Simulation summary

r2SCAN predicts that bcc W Σ5 (310)[001] symmetrical tilt grain boundary with Re impurity (one solute per 0.79 nm² of boundary area) (remark: not checked against measurements) has an energy change on moving the solute from a substitutional site in bulk W to its most stable site on either fracture surface of -0.30 eV.